1. AuSe (C2/m), (010) surface, 5.6 Å film: GGA-PBEsol vacuum work function 4.83 eV
2. Y₂PtZn(110) (P4/mmm), 5.0 Å thick: GGA-PBEsol near-Fermi-level density of states (DOS, window half-width ≈ 0.2 eV) 0.933 states/eV per atom
3. TiPtNi₂Si₄ (Pm), Co substituting for Ni (site 1 of 2), on 1 of 8 sublattice sites: GGA-PBE substitutional energy 0.07 eV
4. Al₆As₂PSb₃ (Cm): PET-OMat-S (machine-learned potential) Voigt–Reuss–Hill shear modulus 32.00 GPa, Hill Young's modulus EH 80.91 GPa, highest Gamma-point phonon wavenumber of the calculated cell 387.9 cm⁻¹, excess enthalpy over a mechanical mixture of R3m Al₂AsSb and R3m Al₂PSb -0.785 meV atom⁻¹, Poisson's ratio (Voigt–Reuss–Hill average) 0.264, HV (empirical estimate) 4.831 GPa
5. rocksalt cesium chloride(001), 7.1 Å thick: GGA-PBE valence band maximum below the vacuum level 5.76 eV; vs experiment: CsCl (Pm-3m): ionisation energy 7.71 eV (photoelectric threshold)
6. ordered Ge₀.₅Si₀.₅O₂ (Cmmm), neutral Ge monovacancy, 24-atom supercell, elemental reference states: GGA-PBEsol (remark: doubtful: the cell isn't fully relaxed) defect formation enthalpy ΔHf 11.08 eV
7. LaPt₅ (P6/mmm), neutral B interstitial defect, 36-atom simulation cell: r2SCAN meta-GGA max. displacement of host atoms 0.872 Å
8. γ-indium monoselenide, atomically thin sheet, number of layers: 3: rev-vdW-DF2 valence band maximum below the vacuum level 5.66 eV